AlSi2NbO8 in I-4m2 was studied in DFT (r2SCAN), where its cell volume per atom equals 10 Å^3/atom.